Simulation summary

Q: What does PBE0-D3(BJ) give for the gas-phase reaction TaMe2 → TaMe + Me (remark: a ground state's spin is unsure)?
A: The R(Ta-C_LG) in the reactant, LG = leaving group is 2.078 Å, the sum of Wiberg-Mayer bond orders to the leaving ligand is 1.01, the compliance-based force constant of the bond that breaks is 188 N/m, the q_Bader(LG), reactant (LG = leaving group) is -0.50 e and the vertical electronic dissociation energy (unrelaxed fragments) is 356 kJ/mol.

Q: What does PBE0-D3(BJ) give for the gas-phase reaction Ta(iPr)Cl4 → TaCl4 + iPr?
A: The R(Ta-C_LG) in the reactant, LG = leaving group is 2.143 Å, the sum of Wiberg-Mayer bond orders to the leaving ligand is 0.89, the compliance-based force constant of the bond that breaks is 184 N/m, the q_Bader(LG), reactant (LG = leaving group) is -0.29 e and the vertical electronic dissociation energy (unrelaxed fragments) is 311 kJ/mol.